Simulation summary

formula; case; functional; shortest Si-W distance [Å]; Bader charge of the Si solute [e]; expansion normal to the boundary, relative to the clean one [Å]
Si-doped Σ19 (116)[11̄0] symmetric tilt grain boundary of bcc W; W-site substitution, solute areal density 1.62 nm⁻²; DFT (r2SCAN); 2.53; -0.60; -0.13